Simulation summary

According to r²SCAN, a B substitutional adjacent to a F interstitial in germanium-I (at the measured lattice, charge 0, atom: B with 1 F at 1.50 Å and 3 Ge at 2.13 to 2.14 Å, part of the defect) has a B Bader charge q (ground state) of 0.34 e.
According to r²SCAN, B migration by the interstitial mechanism in WSi2 (I4/mmm) (at the highest saddle for diffusion in three dimensions, B next to 2 Si and 2 W, host Si displaced off the lattice sites) has a net Bader charge of boron of -1.23 e and a volume of the B atom's Bader basin of 9.8 Å³.
At the r²SCAN level, decohesion at a (0001) layer of interstitial boron atoms in ruthenium (P6₃/mmc) (3.95 B per nm² or 1 per 4 primitive cells of the plane, neutral cell, cut between atomic planes 2.13 Å apart, with B in the crystal before cleaving) shows a net Bader charge of boron of -0.10 e, a nearest B–Ru separation of 2.032 Å and an out-of-plane expansion at the sheet of 0.16 Å.
At the r²SCAN level, As-site B in zinc-blende gallium arsenide (F4̄3m) (charge -2, atom: B with 4 Ga at 2.08 Å, part of the defect) shows a B Bader charge q (ground state) of -0.56 e.
At the r²SCAN level, a B interstitial in monoclinic hafnium oxide (charge +1, atom: B with 2 O at 1.41 to 1.43 Å and 3 Hf at 2.45 to 2.67 Å, part of the defect) shows a B Bader charge q (ground state) of 1.10 e.
According to r²SCAN, Si-site B adjacent to an O interstitial in 4H-silicon carbide (4H polytype, charge -1, on the Si site with 4 C at 1.89 to 1.90 Å, atom: B with 1 O at 1.43 Å and 3 C at 1.73 to 1.75 Å, part of the defect) has a B Bader charge q (ground state) of 1.89 e.
According to r²SCAN, Ga-site B adjacent to N-site F in hexagonal gallium nitride (charge +2, atom: B with 3 N at 1.52 to 1.53 Å, part of the defect) has a B Bader charge q (ground state) of 2.20 e.
According to r²SCAN, a B interstitial in nickel monosilicide (Pnma) (most stable site, B next to 4 Si and 6 Ni) has a net Bader charge of boron of -1.04 e and a volume of the B atom's Bader basin of 8.9 Å³.
According to r2SCAN on r2SCAN+rVV10 geometries, a B atom (bonded to 3 F, and to O of the surface) of intact adsorbed BF3 on dried a-SiO₂ slab with a free OH coverage of 1.4 nm⁻² and strained Si exposed at the surface (coverage 0.69 per nm²) (remark: one small patch, and a learned potential made the glass; the surface is metastable, as it has a lower form; at best metastable, as a reacted form is lower) has a ground-state QTAIM charge of B of 2.46 e, a Bader atomic charge q(B) in the core-hole final state, hole charge counted of 2.33 e and a ΔN_Bader of the adsorbate (core-hole state minus ground state, overestimates charge transfer) of 0.40.
According to r2SCAN on r2SCAN+rVV10 geometries, a B atom (in B2H5; bonded to 4 H and B) of the adsorbed product of the step Si-H* + B2H6 → Si-B2H5* + H2 on H-covered Si(100)-p(2×1) with all dimers doubly occupied (one H per dimer Si) (coverage 0.85 per nm²) (remark: the product may have lower forms; less sure, as electrons probably drifted into a level that the hole pulls down) has a Bader atomic charge q(B) in the core-hole final state, hole charge counted of -0.10 e and a ΔN_Bader of the adsorbate (core-hole state minus ground state, overestimates charge transfer) of 0.46.
At the r2SCAN on r2SCAN+rVV10 geometries level, a B atom (in BH2; bonded to 2 H, and to O of the surface) of reacted B2H6 (split into B2H5 (on Mo and O) and H (on Mo)) on Mo(110), with half a layer of O in threefold hollows (2×1) (coverage 0.89 per nm²) (remark: other products may be lower) shows a ground-state QTAIM charge of B of 1.94 e, a Bader atomic charge q(B) in the core-hole final state, hole charge counted of 0.50 e and a ΔN_Bader of the adsorbate (core-hole state minus ground state, overestimates charge transfer) of 0.76.
At the RPBE level, B diffusing interstitially in cobalt (P6₃/mmc) (ferromagnetic, at the highest saddle for diffusion within the (001) plane, B next to 6 Co) shows a net Bader charge of boron of -0.14 e, a volume of the B atom's Bader basin of 7.0 Å³, a magnetic moment on the B atom of 0.12 μB and a total magnetic moment change ΔM with respect to the pristine host of -1.9 μB.
According to r²SCAN, Si-site B adjacent to a vacancy on the N sublattice in beta-silicon nitride (charge 0, on the N site with 3 Si at 1.73 Å, atom: B with 3 N at 1.47 to 1.50 Å, part of the defect) (remark: the vacancy's electrons may be shared out unevenly) has a B Bader charge q (ground state) of 2.22 e.
According to r²SCAN, B diffusing interstitially in titanium nitride (Fm3̄m) (at the highest saddle for diffusion in three dimensions, B next to 2 N) has a net Bader charge of boron of 1.50 e and a volume of the B atom's Bader basin of 3.1 Å³.
According to r²SCAN, B migration by the interstitial mechanism in W (Im-3m) (at the highest saddle for diffusion in three dimensions, B next to 4 W) has a net Bader charge of boron of -0.92 e and a volume of the B atom's Bader basin of 8.5 Å³.
According to r²SCAN, Al-site B adjacent to N-site O in wurtzite aluminum nitride (P6₃mc) (charge +1, atom: B with 3 N at 1.53 Å, part of the defect) has a B Bader charge q (ground state) of 2.17 e.
At the r²SCAN level, B diffusing interstitially in trinickel aluminide (Pm3̄m) (at the highest saddle for diffusion in three dimensions, B next to 4 Ni and 2 Al) (remark: run without spin, though r2SCAN would give the crystal moments) shows a net Bader charge of boron of -0.41 e and a volume of the B atom's Bader basin of 8.2 Å³.
At the r²SCAN level, boron on a gallium site at a coherent twin boundary (CTB) on (111) in gallium antimonide (F4̄3m) (a rotation twin, charge 0) shows a Bader charge of B at the site nearest the fault plane of -0.33 e, a nearest-neighbour distance of B at the site closest to the fault plane of 2.368 Å, a Bader charge of B far from the fault of -0.33 e, a nearest-neighbor distance of B far from the fault of 2.369 Å and a relaxation volume at a bulk-like site far from the fault plane of -25.2 Å³.
At the r²SCAN level, Si-site B adjacent to a N-on-O antisite in disilicon dinitride oxide (Cmc2₁) (charge +2, atom: B with 3 N at 1.38 to 1.48 Å, part of the defect) (remark: the ground state's spin is unsure; the vacancy's electrons may be shared out unevenly) shows a B Bader charge q (ground state) of 2.23 e.
According to r2SCAN on r2SCAN+rVV10 geometries, a B atom (bonded to 3 F) of gaseous boron trifluoride (BF3) (isolated molecule) has a ground-state QTAIM charge of B of 2.45 e and a Bader atomic charge q(B) in the core-hole final state, hole charge counted of 2.49 e.
According to r2SCAN on r2SCAN+rVV10 geometries, a B atom (in B2H6; bonded to 3 H, and to N and Ta of the surface) of reacted B2H6 (rearranged) on structurally distorted (100)-oriented cubic TaN with a bare surface (coverage 0.65 per nm²) (remark: the thin slab distorts; the surface is metastable, as it has a lower form; other products may be lower) has a ground-state QTAIM charge of B of 1.89 e, a Bader atomic charge q(B) in the core-hole final state, hole charge counted of 0.34 e and a ΔN_Bader of the adsorbate (core-hole state minus ground state, overestimates charge transfer) of 1.00.
At the r2SCAN on r2SCAN+rVV10 geometries level, a B atom (bonded to 3 H, and to 3 Ir of the surface) of intact adsorbed BH3 on Ir(111), with a quarter layer of O in fcc hollows (2×2) (coverage 0.98 per nm²) (remark: at best metastable, as a reacted form is lower) shows a ground-state QTAIM charge of B of 1.31 e, a Bader atomic charge q(B) in the core-hole final state, hole charge counted of -0.24 e and a ΔN_Bader of the adsorbate (core-hole state minus ground state, overestimates charge transfer) of 1.27.
At the r2SCAN on r2SCAN+rVV10 geometries level, a B atom (bonded to 3 C) of gaseous trimethylborane (BMe3) (isolated molecule) shows a ground-state QTAIM charge of B of 1.97 e and a Bader atomic charge q(B) in the core-hole final state, hole charge counted of 0.16 e.
According to r2SCAN on r2SCAN+rVV10 geometries, a B atom (bonded to 3 Cl, and to O of the surface) of intact adsorbed BCl3 on hydroxyl-covered (0001) face of alpha-Al₂O₃ bearing 15.3 bridged OH groups per square nanometre (coverage 0.73 per nm²) (remark: a bond of the surface opens) has a ground-state QTAIM charge of B of 2.13 e, a Bader atomic charge q(B) in the core-hole final state, hole charge counted of 0.95 e and a ΔN_Bader of the adsorbate (core-hole state minus ground state, overestimates charge transfer) of 0.44.
According to r2SCAN on r2SCAN+rVV10 geometries, a B atom (bonded to 3 H, and to 3 Rh of the surface) of intact adsorbed BH3 on clean Rh(111) surface (coverage 1.01 per nm²) has a ground-state QTAIM charge of B of 1.18 e, a Bader atomic charge q(B) in the core-hole final state, hole charge counted of -0.33 e and a ΔN_Bader of the adsorbate (core-hole state minus ground state, overestimates charge transfer) of 1.15.
At the r²SCAN level, substitutional B on the Ta site in amorphous Ta₅₀Si₂₀N₃₀ (mean over sites) (remark: a learned potential made the glass) shows a B Bader charge of 0.30 e, a VB(B) of 8.0 Å³, a local magnetic moment of B of 0.0 μB and a NN distance around B of 1.46 Å.
According to r²SCAN, B on C's site at the coherent twin boundary on (111) in C (Fd-3m) (charge -1) has a Bader charge of B at the site nearest the fault plane of 1.99 e, a nearest-neighbour distance of B at the site closest to the fault plane of 1.58 Å, a Bader charge of B far from the fault of 2.00 e and a nearest-neighbor distance of B far from the fault of 1.579 Å.
At the r²SCAN level, an extra B atom in amorphous TaN (relaxed from the largest voids, mean over sites) (remark: a learned potential made the glass) shows a net Bader charge on B in the relaxed resting position of 0.80 e, a Bader atomic volume of B in the relaxed resting position of 6.5 Å³, a m_B at the local minimum of 0.0 μB and a distance from B to its nearest neighbor at rest of 1.49 Å.
According to r²SCAN, B on Ta's site in amorphous Ta2N (mean over sites) (remark: a learned potential made the glass) has a B Bader charge of 0.36 e, a VB(B) of 8.3 Å³, a local magnetic moment of B of 0.0 μB and a NN distance around B of 1.48 Å.
According to r²SCAN, interstitial N in BN (F-43m) (charge -1, atom: B with 4 N at 1.39 to 1.63 Å, 1.4 Å from the defect) has a B Bader charge q (ground state) of 2.21 e and a change in B Bader charge relative to the perfect crystal of 0.02 e.
At the r²SCAN level, a B interstitial in titanium trialuminide (I4/mmm) (most stable site, B next to 5 Al and 1 Ti) shows a net Bader charge of boron of -3.23 e and a volume of the B atom's Bader basin of 21.3 Å³.
According to r²SCAN, decohesion at a (111) layer of interstitial boron atoms in copper (Fm3̄m) (4.52 B per nm² or 1 per 4 primitive cells of the plane, neutral cell, cut between atomic planes 2.06 Å apart, with B in the crystal before cleaving) has a net Bader charge of boron of -0.23 e, a nearest B–Cu separation of 1.955 Å and an out-of-plane expansion at the sheet of 0.38 Å.